First-principles data

With PBE+SOC, we obtain for an atomically thin sheet of tungsten disulphide a computed energy gap of 1.54 eV.
Calculations on In3AlN4 (R3m) (-0.8% biaxial strain in the (0001) plane) with PBE yield a strain component in the direction normal to (0001) of 0.442 %.